First-principles data

According to PBEsol, Ba2FeO3 (Immm) has a shear sound speed (polycrystalline) of 2.564 km s⁻¹ and a θ_D from the mean sound velocity of 335.9 K.
At the PET-OMat-S (machine-learned potential) level, In3GaS2Te4 (P1) shows a shear sound speed (polycrystalline) of 1.550 km s⁻¹ and a θ_D from the mean sound velocity of 157.1 K.
At the PBEsol level, Li2AgAuZrS4 (I222) shows a shear sound speed (polycrystalline) of 1.933 km s⁻¹ and a θ_D from the mean sound velocity of 231.2 K.
At the GFN1-xTB (tight binding) level, SnSi5C6 (P3m1) shows a shear sound speed (polycrystalline) of 5.605 km s⁻¹ and a θ_D from the mean sound velocity of 818.1 K.
According to PBEsol, NiZnGa (Pmmm) has a shear sound speed (polycrystalline) of 2.769 km s⁻¹ and a θ_D from the mean sound velocity of 376.4 K.
At the PBEsol level, MnPtCoNi5 (P4/mmm) shows a shear sound speed (polycrystalline) of 3.068 km s⁻¹ and a θ_D from the mean sound velocity of 454.4 K.
According to PBEsol, B19 MoRh has a shear sound speed (polycrystalline) of 3.617 km s⁻¹ and a θ_D from the mean sound velocity of 494.9 K.
At the PBEsol+U level, BeZnCd2SeTe3 (Amm2) shows a shear sound speed (polycrystalline) of 1.917 km s⁻¹ and a θ_D from the mean sound velocity of 211.4 K.
At the PBEsol level, VCr3 (Immm) shows a shear sound speed (polycrystalline) of 3.876 km s⁻¹ and a θ_D from the mean sound velocity of 571.6 K.
According to HSE06, Zr2VIn3 (R-3m) has a shear sound speed (polycrystalline) of 3.026 km s⁻¹ and a θ_D from the mean sound velocity of 360.6 K.
According to PBEsol, Ca4As2ClBr (P2/m) has a shear sound speed (polycrystalline) of 2.500 km s⁻¹ and a θ_D from the mean sound velocity of 277.0 K.
According to PBEsol, SrCaZnAs2 (Cmc2_1) has a shear sound speed (polycrystalline) of 2.589 km s⁻¹ and a θ_D from the mean sound velocity of 295.0 K.
According to PBEsol, Ba4Sn3GeO12 (P1) has a shear sound speed (polycrystalline) of 2.251 km s⁻¹ and a θ_D from the mean sound velocity of 284.5 K.
According to PBEsol, Cs2AgSb (Cmcm) has a shear sound speed (polycrystalline) of 1.067 km s⁻¹ and a θ_D from the mean sound velocity of 104.0 K.
According to PET-OMAD-S (machine-learned potential), BaSrPd4Sn4 (P-1) has a shear sound speed (polycrystalline) of 1.351 km s⁻¹ and a θ_D from the mean sound velocity of 157.9 K.
At the PBEsol level, LiAgCdSiSe3Te (P1) shows a shear sound speed (polycrystalline) of 1.709 km s⁻¹ and a θ_D from the mean sound velocity of 194.3 K.